DFT results

Within DFT-r2SCAN, orthorhombic Ge1 Ta1 [No. 63] is found to have a net magnetic moment of 0.00 μB per atom. Within r²SCAN+rVV10, MoGa31Sb8As24 [Cm] is found to have a net magnetic moment of 0.00 μB per atom. Within r²SCAN+rVV10, tetragonal Bi1 Cu2 Ra1 Sb1 [No. 129] is found to have a net magnetic moment of 0.00 μB per atom. Within r²SCAN+rVV10, tetragonal ordered Mg0.5Zn0.5Te [No. 115] is found to have a net magnetic moment of 0.00 μB per atom. tetragonal Au1 Hf1 [No. 129] was studied in DFT-PBEsol, where its net magnetic moment equals 0.00 μB per atom. trigonal Ba1 Ca2 O3 [No. 164] was studied in DFT-r2SCAN, where its net magnetic moment equals 0.00 μB per atom. Within r²SCAN+rVV10, (CS2)(S12) [R-3m] is found to have a net magnetic moment of 0.00 μB per atom. Hg2CdSeS2 [Cmc21] was studied in HSE06+D3, where its net magnetic moment equals 0.00 μB per atom. Within r²SCAN+rVV10, orthorhombic Cd1 Ge2 Te3 [No. 71] is found to have a net magnetic moment of 0.00 μB per atom. monoclinic Sc3 Se1 Te1 [No. 11] was studied in DFT-r2SCAN, where its net magnetic moment equals 0.00 μB per atom. Within DFT-r2SCAN, trigonal Ba1 N4 V2 [No. 162] is found to have a net magnetic moment of 0.00 μB per atom. Sr15Cu8SnIr8O48 [P1] was studied in r²SCAN+U (remark: the magnetic order is undecided), where its net magnetic moment equals 0.12 μB per atom. Within DFT-r2SCAN, TbCuOS [P4/nmm] (remark: 4f moments left out) is found to have a net magnetic moment of 0.00 μB per atom. Within DFT-HSE06, orthorhombic calcium metaplumbate [No. 62] is found to have a net magnetic moment of 0.00 μB per atom. Within DFT-r2SCAN, monoclinic La2 Ni1 O6 Sn1 [No. 14] is found to have a net magnetic moment of 0.00 μB per atom. Within DFT-r2SCAN, orthorhombic Hf4 N6 Tb1 [No. 63] (remark: 4f moments left out) is found to have a net magnetic moment of 0.00 μB per atom. Within r²SCAN+U+rVV10, perovskite thulium chromite (remark: 4f moments left out) is found to have a net magnetic moment of 0.00 μB per atom. orthorhombic Ho5 Pt2 Te2 [No. 63] was studied in DFT-r2SCAN (remark: 4f moments left out), where its net magnetic moment equals 0.00 μB per atom. Within r²SCAN+rVV10, orthorhombic Cd1 Cs1 La1 S3 [No. 63] is found to have a net magnetic moment of 0.00 μB per atom. Within DFT-r2SCAN, MgNi2O4 [I41/amd] is found to have a net magnetic moment of 0.29 μB per atom. Zn2SnGeAs4 [I-4] was studied in DFT-HSE06, where its net magnetic moment equals 0.00 μB per atom. Within DFT-r2SCAN, cubic Mn3 Ni12 Sb1 [No. 229] is found to have a net magnetic moment of 1.10 μB per atom. Within DFT-r2SCAN, cubic Ho1 O6 Pr3 [No. 206] (remark: 4f moments left out) is found to have a net magnetic moment of 0.00 μB per atom. Within B3LYP, SnSi15S32 [I-4] is found to have a net magnetic moment of 0.00 μB per atom. hexagonal Al1 B4 Ti3 [No. 187] was studied in r²SCAN+rVV10, where its net magnetic moment equals 0.00 μB per atom. rhombohedral Co7 Er3 Mn2 [No. 166] was studied in DFT-r2SCAN (remark: 4f moments left out), where its net magnetic moment equals 1.29 μB per atom. Within r²SCAN+rVV10, SrGdBi [I4/mmm] is found to have a net magnetic moment of 2.75 μB per atom. Within r²SCAN+D4, orthorhombic Dy3 N1 Se3 [No. 62] (remark: 4f moments left out) is found to have a net magnetic moment of 0.00 μB per atom. cubic Co1 Hf2 Pd1 [No. 225] was studied in DFT-r2SCAN (remark: the magnetic order is undecided), where its net magnetic moment equals 0.16 μB per atom. Within DFT-r2SCAN, tetragonal Ag1 Cu1 Ga1 In1 Te4 [No. 82] is found to have a net magnetic moment of 0.00 μB per atom. rhombohedral C3A [No. 148] was studied in r²SCAN+rVV10, where its net magnetic moment equals 0.00 μB per atom. cubic Ba1 Bi1 Hg2 [No. 225] was studied in r²SCAN+rVV10, where its net magnetic moment equals 0.00 μB per atom.